- the reaction CFO* → CO* + F* on Ir(100): RPBE//rev-vdW-DF2 activation barrier from the adsorbed reactant 0.30 eV
- reaction MoH2Cp2* → MoHCp2* + H* on Mo/Si-terminated tetragonal MoSi2(110): r2SCAN+rVV10//rev-vdW-DF2 (remark: the same calculation in rev-vdW-DF2 missed its lab check) activation barrier from the adsorbed reactant 0.37 eV, energy of the transition state relative to the gas-phase reactant -2.47 eV
- reaction Ni(CH3N(CH3)CH2CHN(CH3)CH3)Cl2* → NiCl2* + CH3N(CH3)CH2CHN(CH3)CH3* on Ni-terminated δ-Ni2Si(100) (axes b < a < c): RPBE//rev-vdW-DF2 (remark: the top lies below the separated reactants or products) activation barrier from the adsorbed reactant -0.08 eV
- Mo(cyclo[CCHCHCHCHCH])* → Mo* + cyclo[CCHCHCHCHCH]* on the Mo(321) surface bearing 7.2 C per nm², 1.11 nm² cell: rev-vdW-DF2 (remark: this method missed its lab check on clean surfaces' barriers; the surface itself rearranges; the layer rearranges into a higher form than its reference, and a lower one may exist; the barrier may be far too high, as the path may not begin at the reactant's lowest pose) activation barrier from the adsorbed reactant 1.80 eV
- surface reaction Hf(NH$_{2}$)F_ads → Hf(NH$_{2}$)_ads + F_ads on HfN(100), Hf/N termination: r2SCAN+rVV10//rev-vdW-DF2 (remark: the same calculation in rev-vdW-DF2 missed its lab check) activation barrier from the adsorbed reactant 1.71 eV
- the reaction CoH(PF3)4* → CoH(PF3)3* + PF3* on Co/Si-terminated CoSi(100) precovered with 15.4 Si per nm², 1.56 nm² cell: r2SCAN+rVV10//rev-vdW-DF2 (remark: the same calculation in rev-vdW-DF2 missed its lab check on clean surfaces' barriers; the layer is metastable; a lower path, on which other bonds change too, may exist; the slab's lower magnetic state isn't used) activation barrier from the adsorbed reactant 1.76 eV, reverse activation barrier from the separately adsorbed products 2.19 eV, energy of the transition state relative to the gas-phase reactant 1.05 eV
- CH$_{3}$CHCH$_{2}$(ads) → CH$_{2}$CHCH$_{2}$(ads) + H(ads) on Si-terminated IrSi(011), axes b < a < c, at an Cl precoverage of 5.1 nm⁻², 1.57 nm² cell: optB88-vdW//rev-vdW-DF2 (remark: the same calculation in rev-vdW-DF2 missed its lab check on clean surfaces' barriers; the layer rearranges into a higher form than its reference, and a lower one may exist) activation barrier from the adsorbed reactant 0.48 eV, reverse activation barrier from the separately adsorbed products 0.50 eV, energy of the transition state less that on the clean surface, both relative to the gas 0.41 eV
- reaction Ti(C6H6)2* → Ti(cyclo[CCHCHCHCHCH])(C6H6)* + H* on N/Ti-terminated TiN(100): r2SCAN+rVV10//rev-vdW-DF2 (remark: the same calculation in rev-vdW-DF2 missed its lab check; the barrier may be too low, as DFT didn't follow the whole path) activation barrier from the adsorbed reactant 0.95 eV, energy of the transition state relative to the gas-phase reactant -0.20 eV
- the reaction Hf(MeCp)2* → Hf(MeCp)* + (MeCp)* on Si-terminated HfSi(210) (axes b < c < a): r2SCAN+rVV10//rev-vdW-DF2 (remark: the same calculation in rev-vdW-DF2 missed its lab check) activation barrier from the adsorbed reactant 0.83 eV
- H transfer to the surface (SiH$_{2}$I$_{2}$* → SiHI$_{2}$* + H*) on the Si-terminated C54-TiSi$_{2}$(111) slab with a preadsorbed Si adlayer of 8.8 atoms nm⁻², 1.36 nm² cell: RPBE//rev-vdW-DF2 (remark: the reactant is unbound in this method, so this means little) activation barrier from the adsorbed reactant 1.00 eV
- reaction RuF₅* → RuF₄* + F* on Ru/Si-terminated CsCl-type RuSi(110) with 3.1 N(CH₃)₂ per nm² preadsorbed, 0.97 nm² cell: optB88-vdW//rev-vdW-DF2 (remark: the same calculation in rev-vdW-DF2 missed its lab check on clean surfaces' barriers; an adsorbed state may be short-lived; the saddle has no imaginary mode on a rigid slab) activation barrier from the adsorbed reactant 0.21 eV
- step with initial state cyclo[C(CH₃)(NCH₃)N(CH₃)SiH]* and final state SiHC(CH₃)(NCH₃)₂* on Co (0001): optB88-vdW//rev-vdW-DF2 (remark: the same calculation in rev-vdW-DF2 missed its lab check; the barrier may be far too high, as the path may not begin at the reactant's lowest pose; only an estimate, as no saddle converged) activation barrier from the adsorbed reactant 2.60 eV